Calculated properties

DFT-PBEsol predicts that SnPb3SSe3 [Pmm2] has a Debye temperature derived from elastic moduli of 203.1 K.
DFT-PBEsol predicts that trigonal YScGaN3 [P3m1] has an E_form of -1.32 eV atom⁻¹.
DFT-HSE06 gives hexagonal TaGeSe2 [P-6m2] a K0 of 70 GPa.
DFT-PBEsol predicts that tetragonal Ti2AgIn [P4/mmm] has a lowest Γ-point phonon frequency excluding acoustic modes (imaginary reported as negative) of 109.6 cm^-1.